First-principles data

1. HfPd2CoSi4 (Pm, monoclinic): r²SCAN volume 14.6 A^3/atom
2. ScSnN (P-6m2, hexagonal), at 10 GPa: SCAN+rVV10 volume 15.7 A^3/atom